[DFT-r2SCAN] K4TcO4 (C2/m): electron effective mass m_n* (density of states) = 13 m_e, effective conduction band density of states (300 K) = 1.2e+21 cm^-3, energy offset of the next same-spin conduction band = 0.32 eV, density-of-states mass m_d* for holes = 23 m_e, effective DOS N_v (T = 300 K) = 2.8e+21 cm^-3, energy offset ΔE to the next same-spin valence band = 1.16 eV